Computed values

formula	space group	system	method	remark	result
monoclinic HfO2	P21/c	W on Hf's site next to interstitial O, charge +1, spin 1/2, about C1 symmetry, nucleus: O with 3 Hf at 2.03 to 2.17 Å, 2.58 Å from the atom with the most spin	r2SCAN on HSE06 geometries	this charge is never the stable one; in a test radical the isotropic part was over 25% off the all-electron value	isotropic ¹⁷O hyperfine coupling a -8.40 MHz; axial ¹⁷O hyperfine coupling b (A∥ = a + 2b) -5.60 MHz
reaction Mo(CH3C(CH2)(CH3)N)((CH3)3CN)(N(CH3)2)2* → Mo((CH3)3CN)(N(CH3)2)2* + CH3C(CH2)(CH3)N* on Mo/Si-terminated tetragonal MoSi2(110)	-	-	r2SCAN+rVV10//rev-vdW-DF2	the same calculation in rev-vdW-DF2 missed its lab check; the barrier may be too low, as DFT didn't follow the whole path	activation barrier from the adsorbed reactant 0.59 eV
3C-silicon carbide	F-43m	Ni on the Si site (Ni_Si), 3C host, spin-1/2 center in the +1 charge state, symmetry close to C_3v	DD-PBE0 on HSE06 geometries	-	net spin on all the C atoms 0.41 electrons; net spin on all the Ni atoms 0.52 electrons; net spin on all the Si atoms 0.07 electrons
cubic Y2O3	Ia-3	Al on Y's site, charge -1, spin 1/2, on the Y site with 6 O at a mean 2.28 Å, about C1 symmetry, nucleus: Y with 6 O at 2.22 to 2.47 Å, 3.77 Å from the atom with the most spin	PBEsol on HSE06 geometries	-	net spin on the atom (in its Voronoi cell) 0.165 electrons
Mo (molybdenum)	Im-3m	periodically ordered alloy containing 1 Al_Mo per 16 Mo lattice sites, neutral Mo15Al supercell, space group Pm-3m, uniaxial tension along [100], transverse stresses relaxed	PBEsol	-	true tensile stress (at 15% tensile strain) 25.3 GPa
ordered Hf0.5Zr0.5O2	Pc	complex of Al on the Hf site and Ti on the Hf site (Al_Hf–Ti_Hf), ordered alloy, ground-state structure in each charge state	DD-r2SCAN	the pair may not be bound; the supercell may bias an open shell's anisotropy; not checked against measurements	lowest principal value of the elastic dipole (positive if it expands the crystal) (charge -3, Fermi level at the valence band top) -0.3 eV; middle principal value of the elastic dipole (positive if it expands the crystal) (charge -3, Fermi level at the valence band top) 2.9 eV; highest principal value of the elastic dipole (positive if it expands the crystal) (charge -3, Fermi level at the valence band top) 12.0 eV
the reaction Ni(CH2CHCH2)2* → Ni(CH2CHCH2)(CH2CCH2)* + H* on Ni-terminated δ-Ni2Si(100) (axes b < a < c) precovered with 5.7 Cl per nm²	-	1.05 nm² cell	harmonic transition-state theory on RPBE//rev-vdW-DF2	the layer rearranges into a higher form than its reference, and a lower one may exist; DFT didn't follow the whole path; may be too fast, as any rise to the separated fragments isn't counted; the reactant is unbound in this method, so this means little	log10 of the forward rate constant in s⁻¹ (200 °C) 1.6; log10 of the forward rate constant in s⁻¹ (300 °C) 3.6; log10 of the forward rate constant in s⁻¹ (400 °C) 5.1
AbA BaB AbA configuration of a MoSe2/WSe2/MoSe2 heterostack (bottom → top)	-	anion positions in capital letters, lowest plane first, strained to remove the lattice mismatch	optB86b-vdW	not checked against measurements; sensitive to the choice of valence shells	interlayer binding energy (per interface) 25.29 meV/Å²